Formula, Case, Theory, Remark, Result
amorphous InGaZnO4 of low density (5.53 g/cm³), "O atom (bonded to 1 In, 1 Ga and 2 Zn; 2.73 Å from the defect) at interstitial H (charge -1; as H on metal; nearest metals In at 2.0 Å, In at 2.0 Å, Zn at 2.4 Å, Zn at 2.9 Å and In at 3.1 Å)", r²SCAN, such values missed their lab check; a learned potential made the glass; usually not the lowest form at this charge, ¹⁷O QCC (C_Q) -2.65 MHz; electric field gradient asymmetry parameter 0.76
amorphous SiO2 with 4.1 OH per nm², "band of the bend of OH bonded to Si (mixed with the antisymmetric Si-O stretch of OH bonded to Si; the 3rd highest in wavenumber of 4 such; one mode per cell) at the reacting site before the step O-H* + HfCl4 → O-HfCl3* + HCl, 1.5 nm² cell", rev-vdW-DF2, "not checked against measurements; one small patch, and a learned potential made the glass", IIR per cell (E ⊥ surface) 13 km/mol